DFT results

| Formula | Case | Theory | d(C–C) at the defect [Å] |
|---|---|---|---|
| ferroelectric orthorhombic HfO2 | substitutional C on the O site next to substitutional C on the O site, charge -2, at a 3-fold site of O and a 4-fold site of O, C1 symmetry | PBEsol at r2SCAN's lattice | 1.518 |